formula  symmetry  system  functional  remark  result
Y4BiTe3  Pmmm  -  r2SCAN  -  electronic density of states near the Fermi level (within about 0.4 eV) 0.504 states/eV per atom; E − E(I4/mmm ordering) 1.598 meV per atom
Ta2Re2STe7  P3m1  in the unit cell of V2Re2STe7  r2SCAN  -  electronic density of states near the Fermi level (within about 0.4 eV) 0.493 states/eV per atom; spin polarization around the Fermi energy 14.92 %; largest local spin magnetic moment μ_spin 0.799 μ_B
Pd8In2SnPbSb4  Cmmm  -  HSE06  -  electronic density of states near the Fermi level (within about 0.4 eV) 0.390 states/eV per atom
ZnHgAs2P2  C2  50% unlike-species pairs, C2 ordering  WC  -  electronic density of states near the Fermi level (within about 0.4 eV) 0.071 states/eV per atom
Ta2TiWCo8  P-4m2  at 8 GPa  N12  -  electronic density of states near the Fermi level (within about 0.4 eV) 1.553 states/eV per atom; spin polarization around the Fermi energy -6.44 %; largest local spin magnetic moment μ_spin 0.235 μ_B
U3ReO12  Im-3m  -  PBEsol  doubtful  electronic density of states near the Fermi level (within about 0.4 eV) 0.790 states/eV per atom; spin polarization around the Fermi energy 12.52 %
Co3Pt4Cu5  P3m1  -  r2SCAN  -  electronic density of states near the Fermi level (within about 0.4 eV) 0.651 states/eV per atom; spin polarization around the Fermi energy -30.66 %; arithmetic mean of the Voigt and Reuss shear moduli 70.13 GPa; modulus of elasticity (Hill average) 188.8 GPa; elastic stiffness constant C11 367.2 GPa; elastic stiffness constant C12 162.4 GPa
CoCu15  P-6m2  -  PBEsol+SOC  -  electronic density of states near the Fermi level (within about 0.4 eV) 0.552 states/eV per atom; largest local spin magnetic moment μ_spin 0.978 μ_B; largest absolute orbital contribution to an atom's magnetic moment 0.100 μ_B
C20H20F6O4PS12  P-1  at 0.5 GPa  PBEsol+D3  -  electronic density of states near the Fermi level (within about 0.4 eV) 0.067 states/eV per atom
BaRhBiO6  P-31m  -  PBEsol  -  electronic density of states near the Fermi level (within about 0.4 eV) 0.335 states/eV per atom; E − E(P312 ordering) 4.001 meV per atom
Ti2PtSiGe  I4/m  -  r2SCAN  -  electronic density of states near the Fermi level (within about 0.4 eV) 0.607 states/eV per atom; E − E(Pmc21 ordering) 9.506 meV per atom
Mg5ZrTa3  C2/m  50% unlike-species pairs, C2/m ordering  PBEsol  -  electronic density of states near the Fermi level (within about 0.4 eV) 0.608 states/eV per atom; E − E(Imm2 ordering) 1.286 meV per atom
NbSi  P6_3/mmc  -  PBEsol  -  electronic density of states near the Fermi level (within about 0.4 eV) 0.560 states/eV per atom; energy difference ΔE with respect to the Cmmm phase -10.73 meV per atom
CrWRh10  Cm  in the unit cell of CrWCo10  r2SCAN  -  electronic density of states near the Fermi level (within about 0.4 eV) 0.717 states/eV per atom
MoReS2Te2  Imm2  -0.8% equibiaxial strain in (001)  PBEsol  -  electronic density of states near the Fermi level (within about 0.4 eV) 0.405 states/eV per atom; E(ε) − E(0) 0.963 meV per atom; mean biaxial stress (tension positive) -0.828 GPa
Pd4NiAgIn6  I4/mmm  -  HSEsol  -  electronic density of states near the Fermi level (within about 0.4 eV) 0.225 states/eV per atom
Ca6VSO7  F-43m  -  MS-PBEl  doubtful: the average over energy may be far from the value at the Fermi level itself, and can even change the other way  electronic density of states near the Fermi level (within about 0.4 eV) 0.275 states/eV per atom
ZrCo6P4  P-6m2  -1.2% equibiaxial strain in (10-10)  r2SCAN  -  electronic density of states near the Fermi level (within about 0.4 eV) 0.634 states/eV per atom; E(ε) − E(0) 4.678 meV per atom; mean biaxial stress (tension positive) -5.529 GPa
WTiMo2S8  Imm2  -  r2SCAN+D3(BJ)  -  electronic density of states near the Fermi level (within about 0.4 eV) 0.252 states/eV per atom
Fe2InSi  P4/mmm  AFM, alternating (100) planes  HSE06  -  electronic density of states near the Fermi level (within about 0.4 eV) 0.323 states/eV per atom; largest local spin magnetic moment μ_spin 2.092 μ_B
Hf2TaWNi2Si6  Cm  -  PBEsol  doubtful: the average over energy may be far from the value at the Fermi level itself, and can even change the other way  electronic density of states near the Fermi level (within about 0.4 eV) 0.473 states/eV per atom
Ba3Mg3CdAu4  Cm  -  WC  -  electronic density of states near the Fermi level (within about 0.4 eV) 0.534 states/eV per atom
Ta2Sn2S7Se  P3m1  pressure: 0.5 GPa  HSE12s  -  electronic density of states near the Fermi level (within about 0.4 eV) 0.258 states/eV per atom
HfZn3AlGa2  C2/c  -  r2SCAN  -  electronic density of states near the Fermi level (within about 0.4 eV) 0.260 states/eV per atom; configurational energy relative to the ordered C2/m structure containing 67% unlike pairs 1.338 meV per atom